DFT results

We ran PBE+D3(BJ) on a Cl substitutional on S (site 3 of 3) in ordered SnS₀.₇₅Se₁.₂₅ (space group P1) (1-in-6 replacement) (remark: doubtful) and found that its lattice constant b is 6.566 Å, its unit-cell edge length c is 12.36 Å and its ΔV/V (per-atom volumes) is 0.737 %. We ran PET-MAD-S 1.6 (machine-learned potential) on TaNbAs2P2 (space group Cm) and found that its V/N is 17.1 Å³/atom. When SnGe₄Si (space group P3m1) is calculated with PET-MAD-S 1.6 (machine-learned potential), the V/N is 24.4 Å³/atom. When MgCdZnTe₃ (space group P3m1) is calculated with DFT-PBE, the theoretical width of the largest electronic gap close to EF is 0.965 eV and the theoretical ε(lowest unoccupied) − ε(highest occupied) is 0.965 eV. When a Sn substitutional on Bi (site 1 of 3) in a sheet of Bi₃SbSe₃Te₃ (1-in-6 replacement) is calculated with DFT-PBEsol (remark: doubtful), the work function is 5.35 eV. We ran PBE+D3(BJ) on BiSb₃S₃Te₃ (space group Cm) and found that its V/N is 27.5 Å³/atom. When a neutral P vacancy (next to 4 Al) in GaAl3P3As (space group R3m) (32-atom cell, from the pure elements) is calculated with DFT (LDA) (remark: doubtful), the formation enthalpy is 3.98 eV. We ran WC on a (010) slab of TiSi (titanium monosilicide) (space group Cmmm) (6.3 Å thick film) and found that its electronic DOS in a window of about ±0.2 eV centered on the Fermi energy is 0.768 states/eV per atom.